Computed values

With DFT (LDA), we obtain for Cd1 S1 Se2 Zn2(100) (I-4m2) (8.0 Å film) (remark: doubtful: it includes the strain energy of another functional's geometry) a surface energy of 0.56 J m⁻².
Calculations on Cr1 Ge1 O4(110) (I4<sub>1</sub>md) (8.8 Å film) with hybrid DFT (HSE06) (remark: doubtful) yield a CBM depth below vacuum of 7.96 eV.
With GAM, we obtain for a Sn substitutional on Ga in Ga1 Sr1 Zn3 (I4mm) (1 in 5) an energy of substitution of 0.07 eV.
With PET-OMAD-S (machine-learned potential), we obtain for Li1 S1 Sb1 (P2<sub>1</sub>/m) a ΔH<sub>f</sub> of -0.72 eV/atom.
With DFT (PBEsol), we obtain for As3 B1 Ga4 Sb2(11-20) (R3m) (4.0 Å film) a surface energy of 0.52 J m⁻².
With DFT (PBEsol), we obtain for Ag1 Au1 Ca6(100) (I4/mmm) (7.8 Å film) a computed bandgap of 0.00 eV.
Calculations on N1 O1 Sc2 (C2/c) with BEEF-vdW yield a DOS near E<sub>F</sub> (about ±0.4 eV) of 0.275 states/eV per atom.
With DFT (PBEsol), we obtain for a neutral Ga-on-Fe antisite in Fe3 Ga1 Sn2 (P6/mmm) (36-atom cell) (remark: doubtful: the moment doesn't fit the electron count, so bands are partly filled on this k-mesh) a total spin moment per cell of 3.31 μB and a maximum spin magnetic moment on a single atom of 1.958 μB.
With DFT (r2SCAN), we obtain for Cu3 Sr1(11-20) (R-3m) (4.2 Å film) a computed bandgap of 0.00 eV.
Calculations on Hf1 Ni1 Pt1 Zn1(100) (I-4m2) (7.9 Å film) with DFT (PBEsol) yield a DOS near E<sub>F</sub> (about ±0.2 eV) of 0.691 states/eV per atom.
Calculations on As1 Cd2 P3 Si2 (C2) with DFT (PBEsol) yield a Debye temperature (elastic) of 354.5 K.
With DFT (PBEsol), we obtain for a neutral Nb vacancy defect (14-fold site) in Nb6 Pt1 W1 (I4/mmm) (32-atom cell, from the pure elements) a formation energy E<sub>f</sub> of 3.28 eV.
Calculations on Au13Cu2 (P-1) with DFT (PBEsol) (remark: doubtful) yield a DOS near E<sub>F</sub> (about ±0.4 eV) of 0.264 states/eV per atom.
With DFT (LDA), we obtain for the (010) surface of BaMgO2 (Pnma) (5.2 Å film) (remark: doubtful: it includes the strain energy of another functional's geometry) a surface energy of 1.56 J m⁻².
Calculations on a Si substitutional on Ga (site 5 of 8) in As5 Ga8 P2 Sb1 (Pm) (1 in 16) with r2SCAN+rVV10+SOC yield a computed occupied-unoccupied gap of 0.000 eV.
Calculations on a neutral Si-on-Bi antisite in a sheet of Bi1 Si1 Te3 (30-atom cell) with DFT (LDA) yield a workfunction of 5.08 eV.